DFT results

| Crystal | Space group | System | Functional | Remark | a_iso(²⁷Al) [MHz] | ²⁷Al dipolar hyperfine coupling b (A∥ = a_iso + 2b) [MHz] |
|---|---|---|---|---|---|---|
| α-Al2O3 | R-3c | Ca on Al's site, charge +1, spin 1, about C1 symmetry, nucleus: Al with 6 O at 1.80 to 2.12 Å, 2.12 Å from the atom with the most spin | r²SCAN on HSE06 geometries | the isotropic part lacks core polarization | -9.64 | 0.18 |